DFT results

| compound | system | method | remark | energy gain per atom on clustering of isolated adatoms (positive if clustering is favorable) [eV] | cluster binding energy per atom with respect to atoms in vacuum (> 0 if bound) [eV] | reaction energy for dissociation into adsorbed fragments of 2 and 2 atoms [eV] |
|---|---|---|---|---|---|---|
| 4-atom Co cluster on the bare, p(2×2)-reconstructed Si(100) surface with buckled dimers | lowest-energy geometry found, no chemical reaction with the support | HSE06+D3(BJ)//r2SCAN+rVV10 | the same calculation in r2SCAN+rVV10 missed its lab check; an atom lies within the surface; rests on an intact structure that is metastable against reacting with the surface; the program warned about an electronic state; its magnetic state differs between methods; the flat form isn't level | 1.00 | 3.07 | 1.14 |